## Cs3VO2S2 (Imm2), (100) surface, 16.3 Å film
HSE06 results
remark: doubtful: it includes the strain energy of another functional's geometry
surface energy: 0.05 J/m2